Simulation summary

r2SCAN predicts that Sr<sub>2</sub>NiSn<sub>8</sub> (space group #123) has a free-carrier plasma frequency of 3.96 eV, a v<sub>F</sub>,rms of 6.38 ×10⁵ m/s, a ρλ of 22.0 ×10⁻¹⁶ Ω m², a smallest intraband plasma frequency of 3.95 eV, a largest intraband plasma frequency of 3.96 eV and a product of resistivity and electron mean free path along the most favourable axis of 21.2 ×10⁻¹⁶ Ω m².

r2SCAN predicts that BaAg<sub>4</sub>Sn<sub>6</sub> (space group #187) has a free-carrier plasma frequency of 4.48 eV, a v<sub>F</sub>,rms of 7.22 ×10⁵ m/s, a ρλ of 18.9 ×10⁻¹⁶ Ω m², a smallest intraband plasma frequency of 4.32 eV, a largest intraband plasma frequency of 4.80 eV and a product of resistivity and electron mean free path along the most favourable axis of 16.0 ×10⁻¹⁶ Ω m².

r2SCAN predicts that Ti<sub>2</sub>Se<sub>3</sub> (space group #9) has a free-carrier plasma frequency of 1.89 eV, a v<sub>F</sub>,rms of 2.69 ×10⁵ m/s, a ρλ of 37.9 ×10⁻¹⁶ Ω m², a smallest intraband plasma frequency of 0.56 eV, a largest intraband plasma frequency of 2.31 eV and a product of resistivity and electron mean free path along the most favourable axis of 25.8 ×10⁻¹⁶ Ω m².

r2SCAN predicts that Ca<sub>3</sub>Ir<sub>2</sub>B (space group #15) has a free-carrier plasma frequency of 3.22 eV, a v<sub>F</sub>,rms of 4.69 ×10⁵ m/s, a ρλ of 23.9 ×10⁻¹⁶ Ω m², a smallest intraband plasma frequency of 2.05 eV, a largest intraband plasma frequency of 4.67 eV and a product of resistivity and electron mean free path along the most favourable axis of 12.4 ×10⁻¹⁶ Ω m².

r2SCAN predicts that La<sub>6</sub>Pd<sub>2</sub>C (space group #14) has a free-carrier plasma frequency of 1.63 eV, a v<sub>F</sub>,rms of 1.81 ×10⁵ m/s, a ρλ of 36.4 ×10⁻¹⁶ Ω m², a smallest intraband plasma frequency of 1.53 eV, a largest intraband plasma frequency of 1.70 eV and a product of resistivity and electron mean free path along the most favourable axis of 32.6 ×10⁻¹⁶ Ω m².

r2SCAN predicts that Sc<sub>5</sub>MoRu<sub>6</sub> (space group #71) has a free-carrier plasma frequency of 5.20 eV, a v<sub>F</sub>,rms of 6.18 ×10⁵ m/s, a ρλ of 12.0 ×10⁻¹⁶ Ω m², a smallest intraband plasma frequency of 4.82 eV, a largest intraband plasma frequency of 5.75 eV and a product of resistivity and electron mean free path along the most favourable axis of 10.2 ×10⁻¹⁶ Ω m².

r2SCAN predicts that La<sub>4</sub>RuCu<sub>3</sub> (space group #123) has a free-carrier plasma frequency of 4.15 eV, a v<sub>F</sub>,rms of 4.65 ×10⁵ m/s, a ρλ of 14.2 ×10⁻¹⁶ Ω m², a smallest intraband plasma frequency of 3.30 eV, a largest intraband plasma frequency of 4.52 eV and a product of resistivity and electron mean free path along the most favourable axis of 12.2 ×10⁻¹⁶ Ω m².

r2SCAN gives Ba<sub>2</sub>In<sub>2</sub>Al (space group #12) a free-carrier plasma frequency of 2.34 eV, a v<sub>F</sub>,rms of 4.17 ×10⁵ m/s, a ρλ of 38.9 ×10⁻¹⁶ Ω m², a smallest intraband plasma frequency of 1.38 eV, a largest intraband plasma frequency of 3.26 eV and a product of resistivity and electron mean free path along the most favourable axis of 20.0 ×10⁻¹⁶ Ω m².

r2SCAN+rVV10 predicts that Tl3Cr2USe6 (space group C2/m, monoclinic) has a free-carrier plasma frequency of 1.18 eV, a v<sub>F</sub>,rms of 2.02 ×10⁵ m/s, a ρλ of 78.9 ×10⁻¹⁶ Ω m², a smallest intraband plasma frequency of 1.10 eV, a largest intraband plasma frequency of 1.27 eV and a product of resistivity and electron mean free path along the most favourable axis of 71.0 ×10⁻¹⁶ Ω m².

r2SCAN+rVV10 gives Ba<sub>6</sub>BiSe<sub>2</sub>At<sub>3</sub> (space group #12) a free-carrier plasma frequency of 2.75 eV, a v<sub>F</sub>,rms of 5.38 ×10⁵ m/s, a ρλ of 35.9 ×10⁻¹⁶ Ω m², a smallest intraband plasma frequency of 2.52 eV, a largest intraband plasma frequency of 2.87 eV and a product of resistivity and electron mean free path along the most favourable axis of 33.8 ×10⁻¹⁶ Ω m².

r2SCAN gives Sr<sub>3</sub>LaAl<sub>3</sub>TaO<sub>12</sub> (space group #65) a free-carrier plasma frequency of 1.39 eV, a v<sub>F</sub>,rms of 1.80 ×10⁵ m/s, a ρλ of 48.0 ×10⁻¹⁶ Ω m², a smallest intraband plasma frequency of 1.26 eV, a largest intraband plasma frequency of 1.55 eV and a product of resistivity and electron mean free path along the most favourable axis of 37.6 ×10⁻¹⁶ Ω m².

r2SCAN predicts that Sc<sub>3</sub>Pd<sub>7</sub>Si<sub>4</sub> (space group #12) has a free-carrier plasma frequency of 2.78 eV, a v<sub>F</sub>,rms of 3.15 ×10⁵ m/s, a ρλ of 21.9 ×10⁻¹⁶ Ω m², a smallest intraband plasma frequency of 2.29 eV, a largest intraband plasma frequency of 3.18 eV and a product of resistivity and electron mean free path along the most favourable axis of 16.0 ×10⁻¹⁶ Ω m².

r2SCAN predicts that Ti<sub>2</sub>AgIn<sub>3</sub> (space group #123) has a free-carrier plasma frequency of 2.91 eV, a v<sub>F</sub>,rms of 3.49 ×10⁵ m/s, a ρλ of 22.0 ×10⁻¹⁶ Ω m², a smallest intraband plasma frequency of 1.63 eV, a largest intraband plasma frequency of 3.37 eV and a product of resistivity and electron mean free path along the most favourable axis of 16.6 ×10⁻¹⁶ Ω m².

r2SCAN predicts that MgAg<sub>2</sub>Ga (space group #123) has a free-carrier plasma frequency of 7.58 eV, a v<sub>F</sub>,rms of 12.5 ×10⁵ m/s, a ρλ of 11.0 ×10⁻¹⁶ Ω m², a smallest intraband plasma frequency of 6.62 eV, a largest intraband plasma frequency of 8.02 eV and a product of resistivity and electron mean free path along the most favourable axis of 10.1 ×10⁻¹⁶ Ω m².

r2SCAN predicts that Rh<sub>4</sub>Zn<sub>3</sub>Sn (space group #166) has a free-carrier plasma frequency of 5.42 eV, a v<sub>F</sub>,rms of 7.33 ×10⁵ m/s, a ρλ of 13.0 ×10⁻¹⁶ Ω m², a smallest intraband plasma frequency of 5.06 eV, a largest intraband plasma frequency of 5.59 eV and a product of resistivity and electron mean free path along the most favourable axis of 12.4 ×10⁻¹⁶ Ω m².

r2SCAN gives Er<sub>2</sub>Cr<sub>2</sub>C<sub>3</sub> (space group #12) a free-carrier plasma frequency of 2.19 eV, a v<sub>F</sub>,rms of 2.61 ×10⁵ m/s, a ρλ of 27.5 ×10⁻¹⁶ Ω m², a smallest intraband plasma frequency of 1.53 eV, a largest intraband plasma frequency of 3.02 eV and a product of resistivity and electron mean free path along the most favourable axis of 14.8 ×10⁻¹⁶ Ω m².

r2SCAN gives Cu<sub>5</sub>Sb<sub>2</sub> (space group #72) a free-carrier plasma frequency of 5.00 eV, a v<sub>F</sub>,rms of 6.97 ×10⁵ m/s, a ρλ of 14.5 ×10⁻¹⁶ Ω m², a smallest intraband plasma frequency of 4.85 eV, a largest intraband plasma frequency of 5.28 eV and a product of resistivity and electron mean free path along the most favourable axis of 13.1 ×10⁻¹⁶ Ω m².

r2SCAN gives Ni<sub>2</sub>RhZn<sub>4</sub> (space group #139) a free-carrier plasma frequency of 4.82 eV, a v<sub>F</sub>,rms of 5.84 ×10⁵ m/s, a ρλ of 13.4 ×10⁻¹⁶ Ω m², a smallest intraband plasma frequency of 4.05 eV, a largest intraband plasma frequency of 6.07 eV and a product of resistivity and electron mean free path along the most favourable axis of 8.62 ×10⁻¹⁶ Ω m².

r2SCAN gives Ti<sub>6</sub>CuAl (space group #187) a free-carrier plasma frequency of 1.33 eV, a v<sub>F</sub>,rms of 1.25 ×10⁵ m/s, a ρλ of 37.9 ×10⁻¹⁶ Ω m², a smallest intraband plasma frequency of 1.30 eV, a largest intraband plasma frequency of 1.37 eV and a product of resistivity and electron mean free path along the most favourable axis of 35.4 ×10⁻¹⁶ Ω m².

r2SCAN gives La<sub>2</sub>Ni<sub>4</sub>AlSi<sub>3</sub> (space group #115) a free-carrier plasma frequency of 3.84 eV, a v<sub>F</sub>,rms of 3.65 ×10⁵ m/s, a ρλ of 13.2 ×10⁻¹⁶ Ω m², a smallest intraband plasma frequency of 2.27 eV, a largest intraband plasma frequency of 4.42 eV and a product of resistivity and electron mean free path along the most favourable axis of 10.0 ×10⁻¹⁶ Ω m².

r2SCAN predicts that La2Ir4Ge3P (space group P-4m2) has a free-carrier plasma frequency of 3.30 eV, a v<sub>F</sub>,rms of 4.62 ×10⁵ m/s, a ρλ of 21.6 ×10⁻¹⁶ Ω m², a smallest intraband plasma frequency of 1.66 eV, a largest intraband plasma frequency of 3.87 eV and a product of resistivity and electron mean free path along the most favourable axis of 15.8 ×10⁻¹⁶ Ω m².

r2SCAN+rVV10 gives KTlAgCl<sub>4</sub> (space group #63) a free-carrier plasma frequency of 1.84 eV, a v<sub>F</sub>,rms of 3.27 ×10⁵ m/s, a ρλ of 53.0 ×10⁻¹⁶ Ω m², a smallest intraband plasma frequency of 0.47 eV, a largest intraband plasma frequency of 2.31 eV and a product of resistivity and electron mean free path along the most favourable axis of 34.8 ×10⁻¹⁶ Ω m².

r2SCAN gives FeCo<sub>5</sub>Pt<sub>6</sub> (space group #71) a free-carrier plasma frequency of 6.07 eV, a v<sub>F</sub>,rms of 5.15 ×10⁵ m/s, a ρλ of 9.68 ×10⁻¹⁶ Ω m², a smallest intraband plasma frequency of 5.70 eV, a largest intraband plasma frequency of 6.35 eV and a product of resistivity and electron mean free path along the most favourable axis of 8.58 ×10⁻¹⁶ Ω m².

r2SCAN gives Ca<sub>2</sub>Au<sub>3</sub>InAl<sub>4</sub> (space group #115) a free-carrier plasma frequency of 5.51 eV, a v<sub>F</sub>,rms of 7.73 ×10⁵ m/s, a ρλ of 12.8 ×10⁻¹⁶ Ω m², a smallest intraband plasma frequency of 4.37 eV, a largest intraband plasma frequency of 6.00 eV and a product of resistivity and electron mean free path along the most favourable axis of 10.8 ×10⁻¹⁶ Ω m².

r2SCAN predicts that EuRu<sub>2</sub>P<sub>2</sub> (space group #139) has a free-carrier plasma frequency of 3.64 eV, a v<sub>F</sub>,rms of 4.59 ×10⁵ m/s, a ρλ of 18.3 ×10⁻¹⁶ Ω m², a smallest intraband plasma frequency of 3.56 eV, a largest intraband plasma frequency of 3.81 eV and a product of resistivity and electron mean free path along the most favourable axis of 16.8 ×10⁻¹⁶ Ω m².

r2SCAN gives ScZr<sub>2</sub>Rh (space group #139) a free-carrier plasma frequency of 3.78 eV, a v<sub>F</sub>,rms of 3.02 ×10⁵ m/s, a ρλ of 11.3 ×10⁻¹⁶ Ω m², a smallest intraband plasma frequency of 2.79 eV, a largest intraband plasma frequency of 4.19 eV and a product of resistivity and electron mean free path along the most favourable axis of 9.32 ×10⁻¹⁶ Ω m².

r2SCAN predicts that Ni<sub>4</sub>Rh (space group #87) has a free-carrier plasma frequency of 5.34 eV, a v<sub>F</sub>,rms of 3.28 ×10⁵ m/s, a ρλ of 7.03 ×10⁻¹⁶ Ω m², a smallest intraband plasma frequency of 5.32 eV, a largest intraband plasma frequency of 5.35 eV and a product of resistivity and electron mean free path along the most favourable axis of 6.75 ×10⁻¹⁶ Ω m².

r2SCAN predicts that Hf3Co2Ir (space group Cmmm) has a free-carrier plasma frequency of 3.99 eV, a v<sub>F</sub>,rms of 4.58 ×10⁵ m/s, a ρλ of 14.9 ×10⁻¹⁶ Ω m², a smallest intraband plasma frequency of 3.27 eV, a largest intraband plasma frequency of 4.82 eV and a product of resistivity and electron mean free path along the most favourable axis of 10.5 ×10⁻¹⁶ Ω m².

r2SCAN predicts that ZrPt2Zn2 (space group P21/m) has a free-carrier plasma frequency of 3.95 eV, a v<sub>F</sub>,rms of 5.29 ×10⁵ m/s, a ρλ of 18.0 ×10⁻¹⁶ Ω m², a smallest intraband plasma frequency of 3.35 eV, a largest intraband plasma frequency of 4.56 eV and a product of resistivity and electron mean free path along the most favourable axis of 13.6 ×10⁻¹⁶ Ω m².

r2SCAN predicts that Fe<sub>3</sub>Mo<sub>5</sub>N<sub>8</sub> (space group #12) has a free-carrier plasma frequency of 2.11 eV, a v<sub>F</sub>,rms of 2.97 ×10⁵ m/s, a ρλ of 38.4 ×10⁻¹⁶ Ω m², a smallest intraband plasma frequency of 0.82 eV, a largest intraband plasma frequency of 3.42 eV and a product of resistivity and electron mean free path along the most favourable axis of 15.8 ×10⁻¹⁶ Ω m².

r2SCAN predicts that BaMg<sub>6</sub>In<sub>2</sub> (space group #123) has a free-carrier plasma frequency of 4.96 eV, a v<sub>F</sub>,rms of 8.29 ×10⁵ m/s, a ρλ of 17.3 ×10⁻¹⁶ Ω m², a smallest intraband plasma frequency of 4.78 eV, a largest intraband plasma frequency of 5.31 eV and a product of resistivity and electron mean free path along the most favourable axis of 15.9 ×10⁻¹⁶ Ω m².

r2SCAN gives CaTaIr<sub>2</sub> (space group #123) a free-carrier plasma frequency of 3.88 eV, a v<sub>F</sub>,rms of 4.58 ×10⁵ m/s, a ρλ of 16.3 ×10⁻¹⁶ Ω m², a smallest intraband plasma frequency of 3.58 eV, a largest intraband plasma frequency of 4.41 eV and a product of resistivity and electron mean free path along the most favourable axis of 11.3 ×10⁻¹⁶ Ω m².